Calculated properties

| Crystal | Case | Method | Result |
|---|---|---|---|
| first saddle point on the reaction path for In–N bond rupture by H3PO4 in water-solvated In(OH)2(H2O)-NHIn(OH)2(H2O) (cluster model for InN) | 3 further explicit waters, etchant at 1 mol/L, a path on which the metal first binds the new group; at this point: In-O forms | B3LYP-D4/C-PCM | In-N distance (bond to the leaving group) 2.147 Å; magnitude of the imaginary frequency 54 cm-1; In-O distance (forming bond) 3.211 Å; angle between the forming bond and the bond to the leaving group 64 degrees |
| gaseous In(NH2)2⁺ | singlet, cation of: diamidoindium | ωB97X-D3(BJ) | In-N distance (center to ligand) 1.927 Å; N-In-N angle 173 degrees |
| intermediate in the aqueous cleavage of the In-N bond of [In(OH)3-NH2]⁻ (a cluster model of InN in an alkali) by HF with H3O⁺ | 3 further explicit waters, etchant at 1 mol/L, its parts already together, a path on which the metal first binds the new group; at this point: with the bond whole and a new group other than water on the metal | B3LYP-D4/C-PCM | In-N distance (bond to the leaving group) 2.284 Å; In-F distance (new bond) 2.095 Å; angle between the new bond and the bond to the leaving group 94 degrees |
| gaseous In(NCO)3 | name: tris(isocyanato)indium | ωB97X-D3(BJ) | In-N distance (center to ligand) 1.997 Å; N-In-N angle 120 degrees |
| InN model cluster In(OH)2(H2O)-NHIn(OH)2(H2O) at the second transition state of its indium–nitrogen bond scission by HCl in aqueous medium | 3 further explicit waters, etchant at 1 mol/L, its parts already together, a path on which the metal first binds the new group; at this point: In-N breaks | B3LYP-D4/C-PCM | In-N distance (bond to the leaving group) 3.247 Å; magnitude of the imaginary frequency 103 cm-1 |
| gaseous In(guan) | guan: N,N'-diisopropyl-2-dimethylamidoguanidinato | PBE0-D3(BJ) | In-N distance (centre to ligand) 2.314 Å; intrinsic atomic orbital charge on the central In 0.34 e; Bader charge on the central In 0.63 e |
| the second intermediate in the aqueous oxidation of the In-N bond of In(OH)2(H2O)-NH2 (a cluster model of InN) by Br2 | 3 further explicit waters, etchant at 1 mol/L, multistep oxidation; at this point: with the bond whole and no new group other than water on the metal after the oxidant has split | B3LYP-D4/C-PCM | In-N distance (bond to the leaving group) 2.342 Å |
| gaseous In(NH2) | - | PBE0-D3(BJ) | In-N distance (centre to ligand) 2.075 Å; intrinsic atomic orbital charge on the central In 0.44 e; Bader charge on the central In 0.62 e |